HSE06 gives an ultrathin sheet of InS (uniaxially strained by -2.4% along a shortest lattice vector) a theoretical energy gap of 2.99 eV.

Measurements on CdTe (F-43m) find a longitudinal speed of sound of 3.08 km/s and a Debye temperature of 160.8 K (from elastic constants, limit T to 0 K). Measurements on CdTe (zincblende, F-43m) find a Poisson's ratio of 0.41 and a transverse speed of sound of 1.7 km/s (300 K). PET-MAD-S 1.6 (machine-learned potential) predicts that wurtzite CdTe (P63mc) has an elastic stiffness constant C44 of 10.96 GPa, a Poisson's ratio (Voigt–Reuss–Hill average) of 0.343, an isotropic aggregate VP of 3.138 km/s, a polycrystalline transverse sound velocity of 1.533 km/s and an elastic Debye temperature θD of 156.4 K.

PBE predicts that tetragonal Sr2ScNbO6 (P4/mmm, tetragonal) has a bulk modulus B of 148 GPa.

r2SCAN gives rutile IrO2 (uniaxial strain ε = +2% along [001]) a lowest ω_opt(Γ) (< 0 if imaginary) of 177.6 cm⁻¹.

PET-OMAD-S (machine-learned potential) predicts that orthorhombic TiWO5 (Amm2, orthorhombic) has a mean atomic volume of 12.9 Å3/atom.

PBEsol gives InGaCuO4 (R3m) (-2% uniaxial strain along [0001]) a mean lateral strain ε_lat of 0.756 %.

PBE gives tetragonal Mg7V (I4/mmm, tetragonal) ((110)-plane biaxial strain: -2.4%) a mean atomic volume of 21.1 Å3/atom.

MACE-MPA-0 (machine-learned potential) predicts that rhombohedral Sc2YAlO6 (R3, rhombohedral) has a lowest ω_opt(Γ) (< 0 if imaginary) of 167.4 cm⁻¹.

PBE+U predicts that hexagonal GdZnTl (P6_3/mmc, hexagonal) ((0001)-plane biaxial strain: +0.8%) has a largest local magnetic moment (spin contribution) of 7.264 μB.

HSE06@PBE predicts that monoclinic ordered CdBiS2I0.5Br0.5 (Cm, monoclinic) ((001)-plane biaxial strain: +3.6%) has a theoretical lowest direct band-gap energy E_dir of 2.368 eV.

PBEsol gives Y2AuCuSb4 (P-4m2) a mean atomic volume of 22.7 Å3/atom.

PBE gives trigonal TaCrMoC3 (P3m1, trigonal) ((0001)-plane biaxial strain: +1%) an a of 3.124 Å, a lattice constant c of 7.282 Å, a theoretical density of 9.845 g/cm^3, an average nearest-neighbor distance ⟨dNN⟩ of 2.153 Å, a minimum first-shell coordination distance d_min of Mo of 2.190 Å and a maximum first-shell bond length around molybdenum of 2.205 Å.

GW (G₀W₀@PBEsol) predicts that orthorhombic ordered TiNCl0.5Br0.5 (Pmm2, orthorhombic) ((001)-plane biaxial strain: +1.5%) has a theoretical energy gap of 1.54 eV.

PBE predicts that tetragonal Gd2CuO4 (I4/mmm, tetragonal) (under uniaxial strain of -1.5% in the [001] direction, other dimensions fixed) has a total magnetic moment per atom of 2.00 μB per atom.

MACE-MPA-0 (machine-learned potential) gives monoclinic SiC (Cm, monoclinic) (under uniaxial strain of +1.6% in the [010] direction, other dimensions fixed) a strain-induced change in total energy of 2.124 meV/atom and a σ_uniaxial (tensile > 0) of 3.831 GPa.

mBJ predicts that ZnCl2 (R-3m) (remark: doubtful) has an electron band mass of 0.79 m0.

r2SCAN gives trigonal VMo3N4 (P-3m1, trigonal) ((0001)-plane biaxial strain: -1%) an a of 2.807 Å, a lattice constant c of 11.21 Å, a theoretical density of 8.572 g/cm^3, an average nearest-neighbor distance ⟨dNN⟩ of 2.127 Å, a minimum first-shell coordination distance d_min of V of 2.095 Å and a maximum first-shell bond length around vanadium of 2.095 Å.

LDA predicts that tetragonal YScGaN3 (I4mm, tetragonal) (remark: doubtful) has a directionally averaged hole effective mass (harmonic mean) of 0.387 m0.

r2SCAN predicts that orthorhombic HfWTi2O8 (Imm2, orthorhombic) (uniaxial strain ε = -0.8% along [010]) has a largest local magnetic moment (spin contribution) of 1.134 μB, a strain-induced change in total energy of 0.881 meV/atom and a σ_uniaxial (tensile > 0) of -2.909 GPa.

r2SCAN gives trigonal YIn5N6 (P-3m1, trigonal) (remark: doubtful) a directionally averaged hole effective mass (harmonic mean) of 0.457 m0.

PET-OMat-S (machine-learned potential) predicts that monoclinic ordered NbAs0.5P0.5 (Cm, monoclinic) (uniaxial strain ε = +2% along [001]) has a mean atomic volume of 17.1 Å3/atom.

SevenNet-l3i5 (machine-learned potential) gives tetragonal MgAlCH (P4/mmm, tetragonal) (remark: without LO-TO splitting) a highest-frequency Γ mode without LO–TO splitting of 858 cm⁻¹.

PBEsol gives RuNb3O8 (R-3) (remark: doubtful: the average over energy may be far from the value at the Fermi level itself, and can even change the other way) a near-Fermi-level density of states (DOS, window half-width ≈ 0.4 eV) of 0.606 states/eV per atom.

PBE+D3(BJ) gives 1T-SnSe2 (P-3m1) (+3% biaxial strain in the (0001) plane, other dimensions held) a strain-induced change in total energy of 17.36 meV/atom and a mean biaxial stress (tension positive) of 3.415 GPa.